Simulation summary

MnP-type PdSi, +2.25% uniaxial strain along [010] by DFT (r2SCAN) → density of states within about 0.2 eV of the Fermi level 0.219 states/eV per atom, energy relative to the unstrained cell 2.544 meV/atom, uniaxial stress, positive in tension 2.497 GPa